Within PBE, Li2BiAsF12 (P-1) (-0.8% biaxial strain in the (001) plane) (remark: doubtful) is found to have a mean electron effective mass of 2.02 m_e. GdMn<sub>3</sub>Pb<sub>2</sub> (P6/mmm) was studied in PBE+U, where its volume equals 21.6 Å³/atom. Cs<sub>2</sub>SnCdI<sub>6</sub> (P4/m) (ε<sub>biax</sub> = +1.5% in the (100) plane) was studied in PBE, where its hole mass (harmonic mean over directions) equals 0.344 m_e, its energy relative to the unstrained cell equals 1.484 meV/atom and its mean in-plane stress, positive in tension equals 0.351 GPa. Within PBEsol, Pb3ZrHfSnO9 (#6) (ε_[100] = -0.5%, uniaxial) is found to have a volume of 14.1 Å³/atom. Within PBE, HfSnO<sub>4</sub> (Pmn2<sub>1</sub>) (external pressure of 20 GPa) is found to have a hole mass (harmonic mean over directions) of 2.419 m_e. Within LDA, Ni (I4/mmm) (external pressure of 4 GPa) (remark: doubtful) is found to have a density of states within about 0.2 eV of the Fermi level of 1.408 states/eV per atom and a spin polarisation near the Fermi level of -60.14 %. Within LDA, FeAlO<sub>3</sub> (R32) (external pressure of 2 GPa) is found to have a computed band gap of 0.83 eV. Within MACE-MPA-0 (machine-learned potential), TiTaMoCo<sub>9</sub> (P4mm) is found to have a bulk modulus of 215 GPa. Within PBE, a sheet of SnSeTe (remark: doubtful) is found to have a work function of 5.41 eV. Within PET-MAD-S 1.6 (machine-learned potential), TaWMo<sub>2</sub>C<sub>4</sub> (P-6m2) is found to have a shear modulus (Hill average) of 75.48 GPa and a Young's modulus (Hill average) of 206.6 GPa. KCaCO<sub>3</sub>F (P-6m2) (ε<sub>biax</sub> = -2% in the (0001) plane) was studied in revTPSS, where its mean electron effective mass equals 0.60 m_e. Within PBE, CrMoN<sub>2</sub> (P-3m1) (remark: doubtful) is found to have a density of states within about 0.2 eV of the Fermi level of 0.690 states/eV per atom and a mean Fermi velocity of 4.304 10⁵ m/s. Within PBE, SrPbPI (Pmm2) is found to have a density of 4.127 g/cm³, a mean distance to the nearest neighbour of 2.908 Å, a lattice constant a of 4.321 Å, a lattice constant b of 4.978 Å, a lattice constant c of 8.470 Å and a mean distance from the Sr site to its 4 nearest neighbours of 3.081 Å. In<sub>3</sub>Te<sub>2</sub>S (I4/mmm) (external pressure of 1.5 GPa) was studied in r²SCAN, where its density of states within about 0.2 eV of the Fermi level equals 0.403 states/eV per atom. Within MACE-MPA-0 (machine-learned potential), MnAl2Te4 (I-42m) (+3.6% shear strain between [001] and [100]) is found to have an energy relative to the unstrained cell of 2.515 meV/atom and a shear stress of 0.692 GPa. NbAlBi (Cc) was studied in PBE, where its density equals 8.215 g/cm³, its mean distance to the nearest neighbour equals 2.820 Å, its lattice constant a equals 5.672 Å, its lattice constant b equals 9.831 Å, its lattice constant c equals 9.904 Å and its β of the conventional cell equals 105.6 °.